According to DFT (r2SCAN), trigonal CSi5 [#156] has a density of states within about 0.4 eV of the Fermi level of 0.077 states/eV per atom.
According to PBEsol+D3(BJ)-ATM, trigonal Sr3Ta2TiO9 [#164] (-1.6% axial strain in the [11-20] direction) has a density of states within about 0.4 eV of the Fermi level of 0.212 states/eV per atom, an energy relative to the unstrained cell of 2.299 meV/atom and a uniaxial stress, positive in tension of -3.716 GPa.